Computed values

[DFT (r2SCAN)] (0001)-oriented GaZnGd surface (P6₃/mmc, #194), ZnGa termination above Gd and, on the other side, Gd termination above ZnGa: γ_avg = 1.20 J m⁻², mean tensile surface stress averaged over in-plane directions = 0.5 N/m
[DFT (r2SCAN)] m-ZrO₂, defect pair of Si incorporated on the Zr sublattice and Nb incorporated on the Zr sublattice (remark: some electrons of Si_Zr(-2) may be the host's own): complex binding energy (positive means attraction) for (Nb_Zr-Si_Zr)[3-] formed from Nb_Zr[-] + Si_Zr[2-] = -0.14 eV
[DFT (r2SCAN)] (311)-oriented AlLiSi surface (F-43m, #216), half a plane of Li termination above Si and, on the other side, half a plane of Li termination above Al: γ_avg = 1.14 J m⁻², energy separation of unfilled surface states below the conduction-band bottom = 0.27 eV, mean tensile surface stress averaged over in-plane directions = 0.6 N/m
[DFT (r2SCAN)] (210)-oriented ferroelectric orthorhombic HfO₂ surface, HfO termination above HfO and O: specific surface energy = 1.58 J m⁻²
[DFT (r2SCAN)] lenaite (FeAgS₂), (101) surface plane, half a plane of S termination above Fe: specific surface energy = 0.87 J m⁻²
[r²SCAN with HSE06 band edges] orthorhombic Ca₃AsN, C incorporated on the As sublattice, in the growth environment that most promotes this defect: E_f(q = +1, EF = E_VBM) = 2.58 eV, E_f(q = 0, EF = E_VBM) = 2.69 eV, E_f(q = -1, EF = E_VBM) = 3.27 eV
[hybrid DFT (HSE06)] MgO (Fm-3m), F on O's site next to Ga on Mg's site: metastable (+/2+) double donor level above the valence band = 4.84 eV, metastable (+/2+) double donor level below the conduction band = 1.70 eV, metastable (0/+) donor level above the valence band = 4.54 eV, metastable (0/+) donor level below the conduction band = 2.00 eV
[hybrid DFT (HSE06)] ordered Hf₀.₅Zr₀.₅O₂ (Pc, #7), defect pair of Ta incorporated on the Hf sublattice and La incorporated on the Hf sublattice, ordered arrangement of the alloy atoms (remark: the host may rearrange around La_Hf–Ta_Hf(+2); the host may rearrange around La_Hf(+2)): complex binding energy (positive means attraction) for Fermi level at the host's own trapped hole's level = -0.09 eV
[DFT (r2SCAN)] (010)-oriented UBaSi₂O₈ surface (Cmcm, #63), O termination above Ba: out-of-plane displacement of outer oxygen atoms (positive away from the slab centre) = 0.03 angstrom
[r²SCAN+rVV10 with HSE06 band edges] SnZrS₃ (Pnma, #62), vacancy on the Sn sublattice (remark: further charges may be stable): (0/2+) transition level above the valence band = 0.20 eV, (0/2+) transition level below the conduction band = 1.33 eV, (2-/0) transition level above the valence band = 0.48 eV, (2-/0) transition level below the conduction band = 1.05 eV
[DFT (r2SCAN)] (112)-oriented Pt₃Ni surface (I4/mmm, #139), Pt3Ni termination above Pt3Ni: out-of-plane displacement of outer nickel atoms (positive away from the slab centre) = -0.05 angstrom, out-of-plane displacement of outer platinum atoms (positive away from the slab centre) = 0.00 angstrom
[DFT (r2SCAN)] (111)-oriented Ir₅Y₂B₄ surface (Fmmm, #69), half a plane of Ir termination above Y: work function φ = 3.89 eV
[r²SCAN with HSE06 band edges] Mg₂BO₃F (Pnma, #62), Li incorporated on the Mg sublattice, 4c site (0.13, 0.25, 0.57) (remark: further charges may be stable): unpaired electron count at charge 0 = 1, unpaired electron count at charge -1 = 0.00
[DFT (r2SCAN)] BaSr5O6 (C2/m), (111) surface, ending in Sr2O2 over BaSrO2: specific surface energy = 0.90 J m⁻²
[hybrid DFT (HSE06)] PaRbS₃ (Pm-3m, #221), Cl incorporated on the S sublattice: (0/+) donor level above the valence band = 1.46 eV, (0/+) donor level below the conduction band = 0.66 eV
[r²SCAN+U] (101)-oriented NiCaP₂O₇ surface (P-1, #2), 2 O termination above Ni: specific surface energy = 0.47 J m⁻²
[r²SCAN+U] (011)-oriented ZnFe₂As₂O₁₀H₂ surface (P2₁/c, #14), 0.5 H (out of OH) termination above half a plane of O, half a plane of Zn, half a plane of O, OH₀.₅ (out of OH), FeO, H, O, O, As, O, O, O, Fe and O: height of occupied surface states above the valence-band maximum (VBM) = 0.27 eV, energy separation of unfilled surface states below the conduction-band bottom = 0.36 eV, mean in-plane tensile surface stress = 0.2 N/m
[DFT (r2SCAN)] Sc3Mg2In (P-3m1), dilute Si solute (remark: it replaces Mg; with a chemical potential of -0.01 eV for the replaced atom): impurity solution energy relative to its pure element = -1.26 eV
[hybrid DFT (HSE06)] beta-Ga₂O₃, K interstitial: (0/+) donor level above the valence band = 4.18 eV, (0/+) donor level below the conduction band = 0.03 eV
[DFT (r2SCAN)] (110)-oriented La₂₁Mn₈C₁₂Bi₇ surface (Fm-3m, #225), 2 Bi termination above 2 La and 4 La: work function φ = 2.94 eV
[DFT (r2SCAN)] (10-10)-oriented Ru₃YB₂ surface (P6/mmm, #191), YRu termination above B and, on the other side, B termination above 2 Ru: γ_avg = 2.35 J m⁻², mean tensile surface stress averaged over in-plane directions = 0.8 N/m
[r²SCAN with HSE06 band edges] Ca6HfO8 (Fm-3m), N on O's site, site 24e at 0.22 0 0: (2+/3+) triple donor level above the valence band = 0.73 eV, (2+/3+) triple donor level below the conduction band = 5.11 eV, (+/2+) double donor level above the valence band = 0.74 eV, (+/2+) double donor level below the conduction band = 5.11 eV, (0/+) donor level above the valence band = 1.42 eV, (0/+) donor level below the conduction band = 4.43 eV
[DFT (r2SCAN)] eta2-AlCu (C2/m, #12), dilute Ag dopant (remark: it replaces Al): enthalpy of solution at saturation = 0.32 eV, misfit volume ΔV = 2.5 Å³ per solute atom
[DFT (r2SCAN)] MnNi4Ga3 (R-3m), (10-11) surface, ending in Mn over Ni and, on the other side, ending in Ni over Ga, Ni, Ga, Ni and Ga: γ_avg = 1.88 J m⁻², mean tensile surface stress averaged over in-plane directions = 2.2 N/m
[hybrid DFT (HSE06)] ZrSiO4 (I41/amd), F on O's site next to N on O's site (remark: the host may rearrange around F_O–N_O(-2); the host may rearrange around F_O(-1)): complex binding energy (positive means attraction) for Fermi level at the host's own trapped electron's level = -0.19 eV
[r²SCAN with HSE06 band edges] kesterite SnBeCu₂Se₄, Er incorporated on the Cu sublattice, on the 2a site, fractional coordinates 0, 0, 0 (remark: further charges may be stable; 4f levels left out): (0/2+) transition level above the valence band = 0.85 eV, (0/2+) transition level below the conduction band = 0.35 eV
[DFT (r2SCAN)] (101)-oriented L10 GaTi surface, GaTi termination above GaTi: specific surface energy = 1.71 J m⁻²
[r²SCAN with HSE06 band edges] H-type La₂Si₂O₇, N incorporated on the O sublattice, on the 2i (0.3, 0.9, 0.98) site: PL band width W(300 K) for electron capture by the 0 state = 0.80 eV
[r²SCAN+rVV10 with HSE06 band edges] BiInS3 (Pnma), Bi on In's site (remark: further charges may be stable): PL band width W(300 K) for electron capture by the +1 state = 0.29 eV
[hybrid DFT (HSE06)] beta-Si3N4 (P63/m), N vacancy, site 2c at 1/3 2/3 0.25 (remark: further charges may be stable): E_ZPL (electron capture, initial charge +1) = 2.92 eV, lattice reorganization energy λ (e⁻ capture, initial q = +1) = 1.06 eV, average phonon energy ⟨ħω⟩ for electron trapping at a defect of charge +1 = 75 meV, lower-bound estimate of the Huang–Rhys parameter S for electron trapping in charge state +1 = 14.2, classical barrier for nonradiative electron capture in the +1 charge state = 0.82 eV, PL peak position for radiative electron capture by the +1 charge state = 1.86 eV
[r²SCAN+U+rVV10] CsWCl6 (C2/c), (111) surface, ending in Cl over Cl, Cl, Cl and Cs: specific surface energy = 0.15 J m⁻²
[DFT (r2SCAN)] CaSnₓRh₁₋ₓO₃ (x = 0.25) (Pnma, #62), substitutionally disordered alloy: heat of mixing = 17.9 meV/atom, interaction parameter of mixing Ω_mix = 0.477 eV per shared site, net spin magnetic moment per atom = 0.15 μ_B/atom, crystal density = 5.61 g/cm^3, relative volume of mixing ΔV_mix/V_Vegard = 0.2 %